{"compound": "layer of Pd3Au on the (111) face of palladium (strain −0.2%, temperature 60 °C)", "method": "RPBE", "centre of gravity of the d band [eV]": -1.71, "lowest energy of exchange with the subsurface layer [eV]": 0.34, "ΔE for CO adsorption [eV]": -1.59}
{"compound": "Pt/Pd(111) (ε = −2%, T = 150 °C)", "method": "Our DFT code (PBE)", "centre of gravity of the d band [eV]": -2.29, "lowest energy of exchange with the subsurface layer [eV]": 0.08, "atop M–CO stretch frequency [cm-1]": 502, "adsorbate desorption temperature [K]": 505, "θ_CO [ML]": 0.56}
{"compound": "layer of Pd3Rh on the (111) face of iridium (strain +2%, temperature 200 °C)", "method": "VASP (RPBE)", "centre of gravity of the d band [eV]": -1.99, "lowest energy of exchange with the subsurface layer [eV]": 0.09, "ΔE for CO adsorption [eV]": -1.67, "atop M–CO stretch frequency [cm-1]": 478, "C-O bond stretching frequency of CO in the on-top position [cm-1]": 2021}
{"compound": "−0.2% strained Pt/Re/Ru(0001) at 190 °C", "method": "RPBE", "centre of gravity of the d band [eV]": -2.97, "lowest energy of exchange with the subsurface layer [eV]": 0.27, "ΔE for CO adsorption [eV]": -0.913}
{"compound": "iridium (111)", "method": "Our DFT code (PBE)", "centre of gravity of the d band [eV]": -2.40, "lowest energy of exchange with the subsurface layer [eV]": 0.00, "residual of OH from the linear scaling relationship (LSR) [eV]": 0.05, "overpotential η of oxygen reduction [V]": 1.11, "overpotential for HER [V]": 0.36}
{"compound": "slab of palladium on iridium (111) subjected to −1.5 percent strain", "method": "Our DFT code (PBE)", "centre of gravity of the d band [eV]": -2.35, "lowest energy of exchange with the subsurface layer [eV]": 0.57, "residual of OH from the linear scaling relationship (LSR) [eV]": 0.05, "overpotential η of oxygen reduction [V]": 0.793}